Computed values

crystal	space group	functional	CIELAB lightness L*	a* value	color parameter b*	CIE 1976 a,b chroma
La2Nb3Si4	P21/c	DFT (r2SCAN)	75	0.00	1	1
tetragonal lanthanum platinum telluride La3PtTe2	I4/mmm	r2SCAN+rVV10	55	4	-10	10
monoclinic Ca-In-Sn compound Ca2In7Sn2	C2/m	DFT (r2SCAN)	91	0.00	1	1
SrCa2Au2	P4/mbm	DFT (r2SCAN)	85	2	11	11
cubic Sc-Mg-Ga compound Sc2MgGa	Fm-3m	DFT (r2SCAN)	78	2	3	4
tetragonal La-Cu-Ag-Al compound La2Cu4AgAl3	P-4m2	DFT (r2SCAN)	80	4	4	6
Ca2CuAu3Al4	P-4m2	DFT (r2SCAN)	84	3	1	3
tetragonal strontium gold tin germanide Sr2Au4SnGe3	P-4m2	DFT (r2SCAN)	74	3	-1	3
RhAg2Zn3	Cmmm	DFT (r2SCAN)	80	2	15	15
tetragonal Zr-Ru-In compound Zr5Ru4In	P4/mmm	DFT (r2SCAN)	78	2	3	4
tetragonal Ta-W-Cu compound Ta5W4Cu	P4/mmm	DFT (r2SCAN)	77	3	2	3
rhombohedral rhodium iridium boride Rh3IrB3	R-3	DFT (r2SCAN)	74	0.00	0.00	0.00
rhombohedral Ba-Mg-Ag-Ga compound Ba2Mg6AgGa	R-3m	DFT (r2SCAN)	84	-1	1	1
orthorhombic Mo-Rh compound Mo3Rh5	Cmmm	DFT (r2SCAN)	87	1	0.00	1
orthorhombic samarium nickel silicide SmNi4Si	Cmmm	DFT (r2SCAN)	82	1	6	6
monoclinic Mg-Au-Al compound MgAu4Al	C2/m	DFT (r2SCAN)	84	5	7	8